Simulation summary

crystal, space group, case, theory, remark, electron affinity [eV], experimental value
PdSeI2, P-1, "(110) surface, 10.7 Å film", HSE06 hybrid DFT, -, 4.9, -
KNa₂Sb(110) slab, No. 225, thickness t = 5.4 Å, rev-vdW-DF2, -, 2.6, "KNa2Sb (cubic, Fm-3m): electron affinity 1 eV (p-type)"
scandium vanadate (ScVO₄), No. 13, "(010)-oriented surface, thickness t = 5.2 Å", HSE06 hybrid DFT, -, 4.3, -
PtS2, Pbca, "sheet, 4 layers", HSE06 hybrid DFT, -, 3.6, -
germanium monoxide (GeO), -, atomically thin sheet, DFT-LDA, -, 3.3, -
InMnF₃(100) slab, No. 40, thickness t = 4.1 Å, DFT (PBEsol), not the ground state, 3.0, -
RbCo2Se2, I4/mmm, "(101) surface, 11.0 Å film", HSE06 hybrid DFT, doubtful, 3.5, -
NiO2, P63mc, "sheet, 3 layers", rev-vdW-DF2, -, 7.3, -
Nb₄SnSe₈(001) slab, No. 216, thickness t = 10.5 Å, TASK, -, 4.3, -
CoPTe(001) slab, No. 198, thickness t = 11.5 Å, WC, -, 4.7, -
PbSnSTe(010) slab, No. 8, thickness t = 8.6 Å, DFT (PBEsol), -, 3.8, -
ordered In₀.₈Al₀.₂P₀.₈Sb₀.₂(112̄0) slab, No. 8, thickness t = 4.2 Å, HSE06 hybrid DFT, -, 3.4, -